Relaxed structures from a DFT study of N on Si's site at the Si core of the Frank partial of vacancy type in SiC (P63mc)

They can include metastable forms and reference structures, such as a clean host or a free molecule. Learned potentials proposed many of the starting structures, and made any amorphous part.

The defect in the dipole's cell (C360NSi359, charge +1), relaxed in r2SCAN:
720
Lattice="15.9459 -19.0004 0.0069 16.0182 19.0004 0.1043 0 0 12.3107" pbc="T T T"
Si 10.637 -10.579 0.009
Si 14.175 -8.369 0.028
C 14.189 -6.491 0.042
Si 15.974 -5.932 0.049
Si 24.798 -8.029 0.07
C 24.797 -6.153 0.072
Si 26.511 -5.232 0.082
C 16.021 -4.061 0.067
C 10.704 -3.71 0.055
Si 17.782 -3.442 0.06
Si 12.543 -3.337 0.077
C 26.476 -3.274 0.087
C 17.861 -1.567 0.064
C 12.687 -1.511 0.142
Si 16.123 -0.937 0.092
C 16.134 0.929 0.102
Si 14.394 1.551 0.149
C 8.991 2.868 0.109
C 14.298 3.412 0.124
C 19.51 3.409 0.08
Si 26.602 3.369 0.127
Si 10.736 3.75 0.133
Si 16.035 4.057 0.102
C 26.62 5.261 0.112
C 10.692 5.61 0.101
Si 7.122 5.751 0.062
C 21.29 5.817 0.101
C 16.013 5.931 0.094
Si 23.088 6.288 0.137
Si 12.459 6.381 0.099
Si 17.773 6.57 0.088
C 7.13 7.66 0.062
C 23.084 8.172 0.112
C 12.469 8.262 0.087
C 17.77 8.462 0.084
Si 10.661 8.691 0.082
Si 15.992 9.082 0.083
C 10.662 10.577 0.071
Si 10.977 -0.869 0.203
C 24.774 2.999 0.211
C 11.045 0.92 0.26
Si 9.224 1.026 0.38
Si 25.053 1.162 0.436
Si 6.357 0.231 1.226
C 7.996 -3.322 1.41
Si 4.458 -2.305 1.434
C 4.494 -0.356 1.363
C 16.793 -16.748 1.506
C 18.624 -14.197 1.533
C 13.251 -14.022 1.54
Si 15.046 -13.476 1.54
C 9.726 -11.126 1.546
C 7.944 -8.4 1.522
C 6.163 -5.68 1.489
Si 7.967 -5.228 1.473
C 2.627 -2.9 1.469
Si 0.799 0.33 1.471
Si 27.238 0.619 1.514
N 23.779 0.695 1.492
Si 22.171 1.423 1.513
C 6.353 2.287 1.481
Si 2.674 2.882 1.489
Si 20.413 -13.515 1.551
C 15.047 -11.563 1.555
C 20.404 -11.584 1.574
Si 18.61 -10.995 1.564
Si 13.286 -10.828 1.556
C 18.596 -9.097 1.576
C 13.263 -8.937 1.564
C 23.925 -8.737 1.603
Si 16.827 -8.458 1.573
Si 22.121 -8.295 1.589
Si 11.511 -8.153 1.551
C 16.837 -6.569 1.587
C 22.12 -6.419 1.593
C 11.514 -6.271 1.559
Si 18.601 -5.941 1.589
Si 13.333 -5.834 1.582
Si 23.87 -5.675 1.605
C 18.633 -4.067 1.599
C 13.39 -3.985 1.612
C 23.844 -3.832 1.611
Si 15.173 -3.42 1.61
Si 20.381 -3.415 1.594
Si 9.814 -3.012 1.597
C 29.105 -2.915 1.617
Si 25.464 -2.833 1.605
C 15.27 -1.555 1.635
C 20.468 -1.549 1.586
Si 23.89 -1.033 1.629
Si 18.714 -0.945 1.6
C 30.902 -0.297 1.61
C 18.72 0.922 1.584
Si 16.97 1.561 1.629
Si 29.23 3.056 1.645
Si 8.041 3.311 1.624
C 22.12 3.275 1.618
C 16.903 3.437 1.637
Si 18.647 4.05 1.618
C 8.033 5.223 1.612
C 13.374 5.846 1.639
C 18.647 5.925 1.625
Si 9.78 6.103 1.634
Si 15.126 6.541 1.631
Si 20.42 6.498 1.627
C 9.799 7.99 1.621
Si 7.984 8.381 1.603
C 15.123 8.428 1.623
C 20.421 8.38 1.627
Si 23.997 8.71 1.643
Si 13.328 8.951 1.623
Si 18.657 9.075 1.621
C 13.316 10.854 1.614
C 18.643 10.974 1.612
Si 11.507 11.317 1.61
Si 22.202 11.409 1.615
Si 16.858 11.636 1.612
C 11.489 13.243 1.608
C 16.84 13.559 1.603
Si 13.216 14.104 1.608
Si 18.639 14.174 1.593
Si 14.974 16.764 1.6
Si 13.544 -0.915 1.676
C 13.57 0.927 1.7
C 27.423 2.579 1.666
C 11.682 3.325 1.681
Si 23.894 3.681 1.731
Si 13.412 3.994 1.661
C 23.946 5.555 1.695
Si 25.753 5.973 1.659
C 9.947 -1.179 1.774
Si 11.829 1.509 1.771
C 8.763 -0.07 2.032
C 7.284 -0.563 2.607
Si 7.18 -2.513 2.904
Si 3.57 0.307 2.939
C 8.828 -5.958 3.03
Si 5.312 -4.95 3.021
C 5.345 -3.005 2.981
C 1.72 -0.322 2.993
C 3.592 2.239 3.017
Si 5.41 2.91 3.031
C 14.052 -16.681 3.071
Si 15.888 -16.092 3.054
C 15.92 -14.169 3.073
Si 17.72 -13.553 3.076
Si 12.37 -13.324 3.082
C 17.72 -11.635 3.098
C 12.371 -11.407 3.089
Si 15.946 -10.967 3.097
Si 21.267 -10.88 3.119
Si 10.633 -10.581 3.084
C 15.934 -9.074 3.109
C 21.253 -8.988 3.123
C 10.596 -8.69 3.084
Si 14.175 -8.369 3.105
Si 19.471 -8.435 3.118
Si 24.795 -8.026 3.142
Si 8.845 -7.857 3.058
C 14.189 -6.491 3.119
C 19.474 -6.548 3.128
C 24.793 -6.146 3.144
Si 15.974 -5.932 3.127
Si 21.226 -5.868 3.133
Si 10.656 -5.575 3.096
Si 26.502 -5.229 3.142
C 16.021 -4.061 3.146
C 21.234 -4.005 3.139
C 10.704 -3.711 3.132
Si 17.782 -3.442 3.139
C 26.452 -3.267 3.139
Si 28.133 -2.3 3.145
C 17.861 -1.567 3.145
Si 21.293 -0.936 3.15
C 27.975 -0.23 3.143
Si 29.948 0.377 3.143
C 21.298 0.903 3.065
Si 19.544 1.548 3.122
Si 21.254 3.982 3.143
C 5.388 4.875 3.082
Si 7.122 5.751 3.139
C 7.129 7.66 3.139
C 10.66 10.579 3.146
Si 19.539 11.584 3.149
C 14.144 13.506 3.145
C 19.528 13.505 3.134
Si 15.928 14.193 3.141
C 15.9 16.123 3.134
Si 17.728 16.753 3.113
Si 12.542 -3.337 3.154
Si 22.963 -3.327 3.166
C 12.687 -1.511 3.22
C 23.055 -1.461 3.218
Si 16.122 -0.936 3.17
C 16.129 0.93 3.175
Si 14.391 1.552 3.224
C 8.991 2.868 3.187
Si 26.541 3.251 3.226
C 14.297 3.412 3.2
C 19.501 3.417 3.156
Si 10.736 3.75 3.21
Si 16.034 4.058 3.177
C 26.569 5.185 3.198
C 10.692 5.61 3.178
C 21.283 5.837 3.163
C 16.014 5.932 3.17
Si 23.081 6.304 3.197
Si 12.459 6.382 3.176
Si 17.773 6.571 3.163
C 23.083 8.18 3.181
C 12.468 8.262 3.164
C 17.77 8.463 3.16
Si 10.659 8.692 3.158
Si 21.325 8.947 3.165
Si 15.992 9.082 3.16
C 21.305 10.838 3.154
C 15.973 10.986 3.152
Si 14.173 11.562 3.151
Si 10.977 -0.868 3.281
C 11.044 0.92 3.337
C 24.668 2.829 3.377
Si 9.224 1.026 3.458
C 24.233 1.581 4.052
Si 6.357 0.231 4.303
C 4.494 -0.357 4.44
C 7.996 -3.323 4.487
C 2.627 -2.901 4.545
Si 4.457 -2.306 4.511
Si 0.786 0.328 4.542
Si 22.184 1.573 4.526
C 16.788 -16.75 4.583
C 18.623 -14.199 4.61
C 13.231 -14.044 4.619
Si 15.035 -13.488 4.614
Si 20.412 -13.515 4.628
C 15.04 -11.572 4.63
C 9.732 -11.114 4.623
Si 18.61 -10.995 4.641
Si 13.282 -10.832 4.628
C 13.261 -8.939 4.637
C 7.943 -8.398 4.598
Si 11.51 -8.154 4.627
C 11.513 -6.271 4.635
C 6.162 -5.68 4.566
Si 7.967 -5.229 4.55
C 6.353 2.287 4.559
Si 2.672 2.88 4.566
C 20.404 -11.584 4.65
C 18.597 -9.095 4.653
C 23.925 -8.737 4.678
Si 16.827 -8.458 4.651
Si 22.119 -8.299 4.667
C 16.837 -6.569 4.664
C 22.118 -6.426 4.672
Si 18.601 -5.941 4.668
Si 13.332 -5.834 4.659
Si 23.866 -5.696 4.687
C 18.632 -4.067 4.678
C 13.39 -3.985 4.689
C 23.845 -3.865 4.697
Si 15.173 -3.419 4.688
Si 20.377 -3.413 4.679
Si 9.814 -3.012 4.674
Si 25.482 -2.921 4.692
C 29.09 -2.91 4.683
C 15.27 -1.554 4.713
C 20.451 -1.551 4.685
Si 24.132 -1.052 4.718
Si 18.702 -0.941 4.687
C 30.868 -0.299 4.676
Si 27.118 0.584 4.708
C 18.691 0.926 4.66
Si 16.953 1.563 4.707
Si 29.197 3.028 4.722
Si 8.042 3.311 4.702
C 16.899 3.44 4.714
C 22.076 3.387 4.701
Si 13.412 3.994 4.738
Si 18.641 4.058 4.697
C 8.033 5.223 4.689
C 13.375 5.846 4.716
C 18.645 5.93 4.703
Si 25.761 5.99 4.738
Si 9.78 6.103 4.711
Si 15.127 6.541 4.709
Si 20.418 6.505 4.705
C 9.799 7.989 4.699
Si 7.984 8.381 4.679
C 15.124 8.428 4.7
C 20.422 8.384 4.703
Si 23.997 8.713 4.718
Si 13.328 8.95 4.701
Si 18.657 9.077 4.698
C 13.315 10.854 4.69
C 18.642 10.975 4.69
Si 11.506 11.316 4.681
Si 22.201 11.41 4.692
Si 16.858 11.636 4.689
C 11.484 13.243 4.672
C 16.84 13.559 4.679
Si 13.21 14.104 4.679
Si 18.638 14.174 4.67
Si 14.961 16.762 4.67
Si 13.543 -0.915 4.754
C 25.052 0.627 4.775
C 13.569 0.928 4.778
Si 11.829 1.509 4.849
C 27.369 2.52 4.756
C 11.682 3.325 4.758
Si 23.853 3.807 4.844
C 23.942 5.632 4.755
C 9.947 -1.179 4.851
C 8.763 -0.069 5.109
C 7.284 -0.563 5.684
Si 7.18 -2.513 5.982
Si 3.568 0.306 6.013
C 14.043 -16.69 6.145
Si 15.881 -16.096 6.13
C 15.915 -14.173 6.149
Si 8.844 -7.856 6.137
C 8.828 -5.957 6.108
Si 5.311 -4.95 6.098
C 5.345 -3.005 6.058
C 1.715 -0.324 6.063
C 21.3 0.926 6.079
C 3.591 2.238 6.093
Si 5.41 2.909 6.108
Si 17.718 -13.555 6.152
Si 12.387 -13.3 6.164
C 17.718 -11.636 6.174
C 12.384 -11.39 6.169
Si 15.943 -10.97 6.172
Si 21.267 -10.882 6.196
Si 10.639 -10.574 6.163
C 15.933 -9.076 6.184
C 21.252 -8.992 6.2
C 10.597 -8.685 6.162
Si 14.174 -8.37 6.18
Si 19.472 -8.434 6.195
Si 24.798 -8.035 6.22
C 14.189 -6.492 6.195
C 19.477 -6.546 6.205
C 24.797 -6.162 6.221
Si 15.974 -5.932 6.204
Si 21.231 -5.867 6.211
Si 10.656 -5.575 6.173
Si 26.512 -5.255 6.222
C 16.02 -4.061 6.223
C 21.246 -3.998 6.215
C 10.703 -3.71 6.21
Si 17.78 -3.441 6.218
Si 12.542 -3.337 6.232
Si 22.981 -3.314 6.238
C 26.473 -3.314 6.222
Si 28.139 -2.321 6.229
C 17.855 -1.566 6.227
Si 21.34 -0.915 6.199
C 27.988 -0.259 6.242
Si 29.944 0.365 6.225
Si 19.54 1.555 6.175
C 19.49 3.423 6.236
Si 21.233 4.005 6.245
C 5.388 4.874 6.159
Si 7.122 5.75 6.216
C 16.014 5.933 6.248
Si 17.773 6.573 6.244
C 7.13 7.659 6.216
C 12.47 8.26 6.242
C 17.771 8.464 6.239
Si 10.662 8.689 6.235
Si 21.323 8.952 6.245
Si 15.992 9.082 6.238
C 10.663 10.575 6.222
C 21.304 10.841 6.233
C 15.973 10.986 6.229
Si 14.173 11.561 6.227
Si 19.538 11.585 6.227
C 14.142 13.505 6.218
C 19.527 13.505 6.212
Si 15.926 14.192 6.215
C 15.896 16.123 6.205
Si 17.725 16.752 6.187
C 12.686 -1.511 6.298
C 23.137 -1.412 6.269
Si 16.118 -0.935 6.251
C 16.124 0.931 6.255
Si 14.388 1.552 6.304
C 8.992 2.868 6.264
Si 26.548 3.326 6.299
C 14.297 3.413 6.278
Si 10.736 3.75 6.288
Si 16.034 4.059 6.257
C 26.604 5.24 6.276
C 10.692 5.61 6.256
C 21.277 5.855 6.253
Si 23.075 6.327 6.292
Si 12.46 6.38 6.254
C 23.082 8.195 6.261
Si 10.976 -0.868 6.358
C 11.045 0.92 6.415
C 24.694 3.106 6.376
Si 9.224 1.026 6.536
Si 24.4 1.314 6.665
Si 6.357 0.231 7.379
C 4.493 -0.357 7.515
C 6.162 -5.679 7.645
Si 7.967 -5.229 7.628
C 7.995 -3.322 7.565
C 2.626 -2.901 7.621
Si 4.457 -2.306 7.587
Si 0.792 0.326 7.616
Si 22.143 1.526 7.606
C 6.354 2.287 7.636
Si 2.672 2.879 7.643
C 16.789 -16.751 7.658
C 18.622 -14.199 7.686
C 13.238 -14.04 7.697
Si 15.038 -13.487 7.694
Si 20.411 -13.516 7.705
C 15.043 -11.571 7.709
C 20.404 -11.586 7.727
C 9.734 -11.104 7.702
Si 18.609 -10.996 7.718
Si 13.288 -10.824 7.708
C 18.597 -9.096 7.729
C 13.263 -8.933 7.716
Si 16.827 -8.458 7.727
C 7.943 -8.395 7.678
Si 22.117 -8.306 7.744
Si 11.511 -8.151 7.705
C 16.838 -6.568 7.741
C 22.114 -6.437 7.749
C 11.513 -6.269 7.713
Si 18.603 -5.939 7.744
Si 13.332 -5.834 7.736
Si 20.385 -3.407 7.749
C 20.478 -1.542 7.738
C 30.887 -0.303 7.749
C 18.704 0.928 7.729
Si 18.637 14.174 7.747
Si 14.969 16.758 7.747
C 23.925 -8.744 7.756
Si 23.861 -5.713 7.761
C 18.637 -4.064 7.753
C 13.389 -3.985 7.766
C 23.836 -3.89 7.769
Si 15.171 -3.419 7.765
Si 9.814 -3.012 7.752
Si 25.489 -2.976 7.771
C 29.103 -2.924 7.761
C 15.266 -1.554 7.791
Si 24.215 -1.117 7.833
Si 13.541 -0.914 7.832
Si 18.718 -0.94 7.755
Si 27.193 0.531 7.842
Si 16.961 1.563 7.781
C 27.372 2.516 7.82
Si 29.198 3.027 7.797
Si 8.042 3.311 7.779
C 11.682 3.325 7.836
C 16.898 3.439 7.794
C 22.092 3.366 7.77
Si 13.412 3.993 7.817
Si 18.641 4.056 7.782
C 8.033 5.223 7.767
C 23.938 5.647 7.844
C 13.375 5.845 7.795
C 18.646 5.93 7.784
Si 25.761 6.003 7.818
Si 9.781 6.102 7.789
Si 15.128 6.54 7.788
Si 20.417 6.51 7.794
C 9.801 7.988 7.776
Si 7.984 8.377 7.757
C 15.126 8.427 7.779
C 20.421 8.388 7.786
Si 23.997 8.717 7.802
Si 13.331 8.948 7.778
Si 18.657 9.078 7.778
C 13.319 10.85 7.767
C 18.641 10.976 7.768
Si 11.51 11.307 7.762
Si 22.201 11.411 7.772
Si 16.857 11.636 7.766
C 11.491 13.229 7.755
C 16.838 13.559 7.755
Si 13.215 14.096 7.758
C 9.947 -1.179 7.929
C 13.569 0.928 7.858
Si 11.829 1.509 7.928
Si 23.879 3.81 7.892
C 25.272 0.438 8.017
C 8.763 -0.069 8.187
C 7.283 -0.563 8.762
C 5.344 -3.004 9.136
Si 7.179 -2.513 9.059
C 1.724 -0.322 9.139
Si 3.571 0.307 9.09
C 14.055 -16.69 9.22
Si 15.887 -16.094 9.206
C 15.921 -14.17 9.227
Si 17.721 -13.554 9.23
Si 12.391 -13.297 9.24
C 12.387 -11.386 9.246
Si 15.946 -10.968 9.25
Si 10.641 -10.571 9.241
C 10.599 -8.682 9.241
Si 8.844 -7.856 9.216
C 8.828 -5.957 9.187
Si 5.311 -4.949 9.176
C 21.277 0.91 9.173
C 3.593 2.239 9.17
Si 5.41 2.91 9.186
C 5.388 4.875 9.236
C 17.72 -11.635 9.252
Si 21.267 -10.884 9.274
C 15.934 -9.074 9.262
C 21.251 -8.996 9.278
Si 14.176 -8.367 9.258
Si 19.471 -8.436 9.272
Si 24.8 -8.041 9.297
C 14.189 -6.49 9.273
C 19.475 -6.548 9.282
C 24.801 -6.172 9.295
Si 15.974 -5.931 9.281
Si 21.229 -5.87 9.286
Si 10.656 -5.575 9.252
Si 26.518 -5.26 9.305
C 16.02 -4.06 9.299
C 21.242 -4.002 9.289
C 10.704 -3.71 9.288
Si 17.781 -3.44 9.292
Si 12.542 -3.337 9.31
Si 22.982 -3.328 9.311
C 26.49 -3.326 9.307
Si 28.166 -2.333 9.31
C 17.857 -1.565 9.294
C 23.144 -1.426 9.338
Si 16.121 -0.936 9.324
Si 21.345 -0.924 9.27
C 28.1 -0.273 9.325
Si 29.987 0.358 9.307
C 16.133 0.931 9.334
Si 19.541 1.548 9.262
C 8.991 2.868 9.342
C 19.5 3.418 9.315
Si 21.256 3.985 9.32
Si 16.035 4.058 9.337
C 10.692 5.61 9.334
Si 7.122 5.75 9.294
C 21.284 5.842 9.333
C 16.015 5.931 9.327
Si 12.461 6.38 9.332
Si 17.774 6.571 9.324
C 7.13 7.659 9.294
C 23.081 8.192 9.345
C 12.471 8.259 9.32
C 17.772 8.463 9.318
Si 10.663 8.688 9.315
Si 21.325 8.951 9.328
Si 15.993 9.081 9.317
C 10.666 10.572 9.303
C 21.304 10.841 9.312
C 15.974 10.985 9.307
Si 14.174 11.559 9.306
Si 19.538 11.585 9.306
C 14.144 13.502 9.299
C 19.526 13.506 9.29
Si 15.928 14.191 9.294
C 15.903 16.121 9.283
Si 17.73 16.752 9.265
C 12.685 -1.511 9.376
Si 10.976 -0.868 9.437
Si 14.393 1.552 9.382
C 24.72 3.071 9.423
Si 26.563 3.32 9.365
C 14.297 3.412 9.357
Si 10.736 3.75 9.366
C 26.61 5.241 9.351
Si 23.081 6.319 9.375
C 11.045 0.92 9.494
Si 9.224 1.026 9.614
Si 24.495 1.25 9.659
Si 6.357 0.231 10.458
C 7.995 -3.322 10.643
C 4.493 -0.356 10.594
C 16.795 -16.748 10.736
C 6.162 -5.679 10.723
Si 7.967 -5.228 10.706
C 2.627 -2.9 10.701
Si 4.457 -2.305 10.666
Si 0.808 0.328 10.695
Si 22.2 1.489 10.663
C 6.353 2.288 10.714
Si 2.675 2.882 10.72
C 18.625 -14.197 10.764
C 13.245 -14.034 10.774
Si 15.043 -13.483 10.771
Si 20.413 -13.515 10.784
C 15.046 -11.567 10.787
C 20.405 -11.585 10.807
C 9.733 -11.106 10.776
Si 18.611 -10.995 10.796
Si 13.291 -10.82 10.785
C 18.596 -9.097 10.807
C 13.265 -8.931 10.794
C 23.926 -8.74 10.837
Si 16.827 -8.458 10.805
C 7.943 -8.398 10.758
Si 22.116 -8.308 10.821
Si 11.511 -8.151 10.785
C 16.836 -6.569 10.818
C 22.112 -6.441 10.825
C 11.514 -6.27 10.793
Si 18.6 -5.942 10.821
Si 13.333 -5.834 10.815
Si 23.863 -5.726 10.831
C 18.631 -4.068 10.829
C 13.391 -3.985 10.844
C 23.84 -3.917 10.835
Si 15.173 -3.419 10.843
Si 20.376 -3.415 10.822
Si 9.814 -3.012 10.83
Si 25.482 -2.981 10.843
C 29.116 -2.927 10.845
C 20.455 -1.553 10.799
Si 18.709 -0.943 10.826
C 30.927 -0.3 10.829
C 18.711 0.924 10.818
C 22.12 3.333 10.845
C 8.033 5.223 10.845
Si 7.985 8.379 10.836
C 13.317 10.853 10.847
C 18.643 10.974 10.846
Si 11.508 11.313 10.846
Si 22.202 11.411 10.85
Si 16.858 11.635 10.845
C 11.489 13.238 10.846
C 16.839 13.559 10.835
Si 13.219 14.097 10.84
Si 18.638 14.175 10.826
Si 14.983 16.76 10.827
C 15.271 -1.554 10.868
Si 24.209 -1.13 10.908
Si 13.544 -0.915 10.909
Si 27.267 0.5 10.881
C 13.572 0.928 10.935
Si 16.967 1.562 10.865
C 27.393 2.517 10.894
Si 29.213 3.031 10.872
Si 8.041 3.311 10.857
C 11.682 3.324 10.914
C 16.903 3.438 10.873
Si 13.412 3.993 10.895
Si 18.648 4.051 10.858
C 23.951 5.609 10.924
C 13.374 5.845 10.873
C 18.648 5.926 10.863
Si 25.764 6.001 10.889
Si 9.78 6.103 10.867
Si 15.127 6.54 10.865
Si 20.423 6.495 10.872
C 9.8 7.988 10.855
C 15.124 8.427 10.857
C 20.423 8.379 10.866
Si 23.998 8.713 10.881
Si 13.329 8.949 10.856
Si 18.658 9.074 10.857
C 9.947 -1.179 11.007
Si 11.831 1.509 11.005
Si 23.913 3.752 10.96
C 25.359 0.376 11.053
C 8.763 -0.069 11.265
C 7.283 -0.563 11.84
Si 7.179 -2.512 12.137
C 5.344 -3.004 12.214
C 1.724 -0.321 12.224
Si 3.571 0.308 12.172
C 3.593 2.24 12.249
C 14.065 -16.681 12.3
Si 15.892 -16.089 12.284
C 15.924 -14.165 12.306
Si 17.723 -13.551 12.308
Si 12.402 -13.286 12.315
C 17.721 -11.634 12.33
C 12.389 -11.381 12.322
Si 15.947 -10.966 12.328
C 15.934 -9.073 12.34
C 10.598 -8.688 12.32
Si 8.845 -7.856 12.294
C 8.829 -5.957 12.264
Si 10.656 -5.575 12.33
Si 5.311 -4.949 12.254
C 23.058 -1.515 12.346
Si 21.314 -0.946 12.324
C 21.338 0.896 12.266
Si 19.572 1.542 12.341
Si 5.411 2.911 12.264
C 5.389 4.875 12.315
Si 17.73 16.754 12.346
Si 21.267 -10.881 12.354
C 21.252 -8.991 12.359
Si 19.469 -8.438 12.351
C 19.47 -6.552 12.36
Si 21.222 -5.877 12.362
C 21.227 -4.018 12.364
Si 22.96 -3.358 12.359
Si 28.179 -2.311 12.384
C 28.171 -0.259 12.376
Si 30.012 0.363 12.377
Si 21.272 3.952 12.389
Si 21.327 8.944 12.403
C 21.306 10.837 12.389
C 15.974 10.986 12.385
Si 14.174 11.561 12.385
Si 19.539 11.584 12.383
C 14.145 13.504 12.38
C 19.527 13.505 12.368
Si 15.929 14.193 12.375
C 15.904 16.123 12.368
